Mo diffusion along the Σ7 (21-30)[0001] symmetric tilt grain boundary in hcp Ru | DFT-r2SCAN (remark: this method missed its lab check) | energy of the substitutional Mo above the most stable state of Mo there 0.00 eV | energy of the pair of substitutional Mo and a vacancy on Ru sites above the most stable state of Mo there 1.23 eV | energy of the Mo interstitial or interstitialcy above the most stable state of Mo there 1.28 eV
Mo solute diffusion in the bcc W lattice | DFT-PBEsol (remark: the same calculation in r2SCAN missed its lab check) | energy of the substitutional Mo above the most stable state of Mo there 0.00 eV | energy of the pair of substitutional Mo and a vacancy on W sites above the most stable state of Mo there 3.36 eV
Mo migration in bulk Cu | DFT-PBEsol (remark: the same calculation in r2SCAN missed its lab check) | energy of the substitutional Mo above the most stable state of Mo there 0.00 eV | energy of the pair of substitutional Mo and a vacancy on Cu sites above the most stable state of Mo there 1.21 eV
Mo interface diffusion at the Rh(111) ∥ α-Al2O3(0001) CSL interface (Al-terminated), 3:1 supercell match, relative rotation 30°, with the strain (-2.2% and -2.2%) applied to Al2O3 | DFT-r2SCAN (remark: this method missed its lab check; an idealized interface; the cell's two interfaces act on each other across the thin layer) | energy of the substitutional Mo above the most stable state of Mo there 0.00 eV | energy of the pair of substitutional Mo and a vacancy on Rh sites above the most stable state of Mo there 0.78 eV